DFT results

a shorted capacitor of polar (Pca21) Hf0.5Zr0.5O2 (001) between RuAl(110) electrodes, 8 cation planes thick, ordered alloy, CsCl-type RuAl strained to fit the film, abrupt single-domain model, polarization counted from cubic fluorite, with 1/2 O removed and 1/2 F added for each outermost cation at its top interface, polarized away from the top interface, planes counted from the interface that the polarization points away from; r2SCAN+rVV10 (remark: not checked against measurements); density of states at the Fermi level in cation plane 1 0.094 per eV per cation; density of states at the Fermi level in cation plane 2 0.0045 per eV per cation; density of states at the Fermi level in cation plane 3 0.00028 per eV per cation; density of states at the Fermi level in cation plane 4 2.5e-05 per eV per cation; density of states at the Fermi level in cation plane 5 4.3e-05 per eV per cation; density of states at the Fermi level in cation plane 6 0.00047 per eV per cation
orthorhombic (Pca2_1) ZrO2(001) ferroelectric capacitor with Ti-terminated TiN(111) electrodes at zero bias, 8 cation planes thick, rock-salt TiN strained to fit the film, abrupt single-domain model, polarization counted from cubic fluorite, with 1/2 F added for each outermost cation at its top interface, polarized away from the top interface, planes counted from the interface that the polarization points away from; r2SCAN+rVV10 (remark: not checked against measurements); density of states at the Fermi level in cation plane 1 0.18 per eV per cation; density of states at the Fermi level in cation plane 2 0.015 per eV per cation; density of states at the Fermi level in cation plane 3 0.0023 per eV per cation; density of states at the Fermi level in cation plane 4 0.0019 per eV per cation; density of states at the Fermi level in cation plane 5 0.0071 per eV per cation; density of states at the Fermi level in cation plane 6 0.071 per eV per cation
short-circuited TiN(111)/wz-Al0.67Sc0.33N(0001)/TiN(111) heterostructure with each electrode terminated by its Ti plane, 8 cation planes thick, ordered alloy with zigzag chains of the rarer cation, rock-salt TiN strained to fit the film, single domain, with Ga in place of all the outermost cations at its top interface, polarized away from the top interface, planes counted from the interface that the polarization points away from; r2SCAN+rVV10 (remark: not checked against measurements; the electrode is strained by up to 5.6%; an interface reacted); density of states at the Fermi level in cation plane 1 0.056 per eV per cation; density of states at the Fermi level in cation plane 2 0.028 per eV per cation; density of states at the Fermi level in cation plane 3 0.012 per eV per cation; density of states at the Fermi level in cation plane 4 0.0025 per eV per cation; density of states at the Fermi level in cation plane 5 0.00052 per eV per cation; density of states at the Fermi level in cation plane 6 0.0010 per eV per cation
polar Pca2_1 ZrO2(111) slab between the (0001) faces of two ruthenium electrodes shorted together, 6 cation planes thick, hcp Ru strained to fit the film, abrupt single-domain model, polarization counted from cubic fluorite, with 1 O removed for each outermost cation at its top interface, polarized away from the top interface, planes counted from the interface that the polarization points away from; r2SCAN+rVV10 (remark: not checked against measurements); density of states at the Fermi level in cation plane 1 0.20 per eV per cation; density of states at the Fermi level in cation plane 2 0.0087 per eV per cation; density of states at the Fermi level in cation plane 3 0.00046 per eV per cation; density of states at the Fermi level in cation plane 4 0.00037 per eV per cation; density of states at the Fermi level in cation plane 5 0.0063 per eV per cation; density of states at the Fermi level in cation plane 6 0.13 per eV per cation
a shorted capacitor of wurtzite Al0.67Sc0.33N (0001) on Pt(111) and under W(110), 8 cation planes thick, ordered alloy with zigzag chains of the rarer cation, fcc Pt and bcc W strained to fit the film, abrupt single-domain model, polarized toward the top interface, planes counted from the interface that the polarization points away from; r2SCAN+rVV10 (remark: not checked against measurements; an electrode reconstructed); density of states at the Fermi level in cation plane 1 0.022 per eV per cation; density of states at the Fermi level in cation plane 2 0.0034 per eV per cation; density of states at the Fermi level in cation plane 3 0.00037 per eV per cation; density of states at the Fermi level in cation plane 4 0.00011 per eV per cation; density of states at the Fermi level in cation plane 5 0.00026 per eV per cation; density of states at the Fermi level in cation plane 6 0.0013 per eV per cation
polar Pca2_1 Hf0.5Zr0.5O2(001) slab between the (110) faces of two tungsten electrodes shorted together, 8 cation planes thick, ordered alloy, bcc W strained to fit the film, abrupt single-domain model, polarization counted from cubic fluorite, with Mo in place of the metal of the electrode's first plane at its top interface, polarized away from the top interface, planes counted from the interface that the polarization points away from; r2SCAN+rVV10 (remark: not checked against measurements); density of states at the Fermi level in cation plane 1 0.090 per eV per cation; density of states at the Fermi level in cation plane 2 0.0047 per eV per cation; density of states at the Fermi level in cation plane 3 0.00024 per eV per cation; density of states at the Fermi level in cation plane 4 1.9e-05 per eV per cation; density of states at the Fermi level in cation plane 5 5.1e-05 per eV per cation; density of states at the Fermi level in cation plane 6 0.00061 per eV per cation
a shorted capacitor of polar (Pca21) Hf0.5Zr0.5O2 (001) between ZrN(001) electrodes, 8 cation planes thick, ordered alloy, rock-salt ZrN strained to fit the film, abrupt single-domain model, polarization counted from cubic fluorite, polarized from bottom to top, with one O moved from the film's outermost layer into the electrode at the top interface, one per 53 Å², neutral cell, planes counted from the interface that the polarization points away from; r2SCAN+rVV10 (remark: not checked against measurements); density of states at the Fermi level in cation plane 1 0.034 per eV per cation; density of states at the Fermi level in cation plane 2 0.0013 per eV per cation; density of states at the Fermi level in cation plane 3 0.00011 per eV per cation; density of states at the Fermi level in cation plane 4 2.7e-05 per eV per cation; density of states at the Fermi level in cation plane 5 0.00012 per eV per cation; density of states at the Fermi level in cation plane 6 0.0016 per eV per cation
slab of Pca2_1 Hf0.5Zr0.5O2(001) in contact on both sides with the Si face of short-circuited CoSi2(001) electrodes, 8 cation planes thick, ordered alloy, fluorite-type CoSi2 strained to fit the film, abrupt single-domain model, polarization counted from cubic fluorite, with 1/2 O added and 1/2 H added for each outermost cation at its top interface, polarized away from the top interface, planes counted from the interface that the polarization points away from; r2SCAN+rVV10 (remark: not checked against measurements; the electrode is strained by up to 5.1%; an electrode reconstructed); density of states at the Fermi level in cation plane 1 0.012 per eV per cation; density of states at the Fermi level in cation plane 2 0.0010 per eV per cation; density of states at the Fermi level in cation plane 3 6.2e-05 per eV per cation; density of states at the Fermi level in cation plane 4 6e-06 per eV per cation; density of states at the Fermi level in cation plane 5 4.1e-05 per eV per cation; density of states at the Fermi level in cation plane 6 0.00051 per eV per cation